First-principles data

Crystal & Symmetry & System & Method & Remark & Result \\
\hline
epsilon-InSe & P-6m2 & sheet, 2 layers & PBE+D3(BJ) & doubtful & hole eff. mass (directional harmonic avg.) 2.265 mₑ \\
Sn2SiGeO8 & P1 & - & GGA-PBE & doubtful & hole eff. mass (directional harmonic avg.) 4.925 mₑ \\
BN & P-6m2 & - & GGA-PBE & doubtful & hole eff. mass (directional harmonic avg.) 0.911 mₑ \\
Pb4MoWO10 & Cm & - & GGA-PBEsol & - & hole eff. mass (directional harmonic avg.) 2.397 mₑ \\
HfSn$_{4}$S$_{10}$ & No. 12 & - & r2SCAN+rVV10 & - & hole eff. mass (directional harmonic avg.) 0.539 mₑ \\
TiSiO$_{4}$ & No. 3 & - & GGA-PBE & doubtful & hole eff. mass (directional harmonic avg.) 2.212 mₑ \\
Sn$_{2}$Pt$_{2}$S$_{7}$Se & No. 8 & nanosheet, number of layers: 2 & r2SCAN+D3(BJ) & - & hole eff. mass (directional harmonic avg.) 1.208 mₑ \\
Mg$_{2}$CdZn$_{3}$O$_{6}$ & No. 157 & - & GGA-PBE & doubtful & hole eff. mass (directional harmonic avg.) 0.668 mₑ \\
InAl$_{4}$P$_{3}$As$_{2}$ & No. 44 & - & GGA-PBEsol & - & hole eff. mass (directional harmonic avg.) 0.286 mₑ; G$_{Hill}$ 39.73 GPa; isotropic Young's modulus in the Voigt–Reuss–Hill (VRH) scheme 101.7 GPa; ν$_{VRH}$ 0.280; Vickers hardness H$_{V}$ from an empirical formula 5.999 GPa \\
monoclinic AlCl₃ & No. 12 & sheet, 4 layers thick & r2SCAN+D4 & - & hole eff. mass (directional harmonic avg.) 1.831 mₑ \\
ZrSnGeSiO$_{8}$ & No. 2 & - & GGA-PBEsol & - & hole eff. mass (directional harmonic avg.) 1.661 mₑ; G$_{Hill}$ 114.1 GPa; isotropic Young's modulus in the Voigt–Reuss–Hill (VRH) scheme 291.5 GPa; largest normal-mode wavenumber at the simulation cell's Brillouin-zone center 793.6 cm^-1 \\
CsTl3Sn2Cl12 & P-4m2 & - & r2SCAN meta-GGA & doubtful & hole eff. mass (directional harmonic avg.) 1.768 mₑ \\
Ga2BAl3N6 & P31m & - & r2SCAN meta-GGA & - & hole eff. mass (directional harmonic avg.) 0.592 mₑ; excess enthalpy over a mechanical mixture of P3m1 GaAlN$_{2}$ and P3m1 BAlN$_{2}$ -38.73 meV per atom \\
WMo$_{2}$S$_{6}$ & No. 8 & - & PBE+D3(BJ) & - & hole eff. mass (directional harmonic avg.) 0.748 mₑ \\
In$_{2}$SeS & No. 160 & nanosheet, number of layers: 3 & DFT-LDA & - & hole eff. mass (directional harmonic avg.) 2.800 mₑ \\
InGaAl₆As₈ & P1 & - & PBE+D3(BJ) & - & hole eff. mass (directional harmonic avg.) 0.196 mₑ \\